adsorbed cyclo-C(CH2)CHCHCHCH on the (100) surface of rhodium
functional: rev-vdW-DF2
d_min(C–Rh), adsorbate C to surface Rh: 2.13 Å
maximum C-C bond length within the adsorbate: 1.48 Å